Simulation summary

compound & method & remark & log10 of the reverse rate coefficient in s⁻¹ per surface site at 300 °C, for unit coverages of the reacting species \\
\hline
splitting of Zn(C$_2$H$_5$)$_2$* into co-products Zn(C$_2$H$_5$)* and C$_2$H$_5$* on the (0001) face of ruthenium & harmonic transition-state theory on RPBE//rev-vdW-DF2 & it probably has a faster way to split; no saddle was found on the path; a reactant or product has no intact minimum & 2.0 \\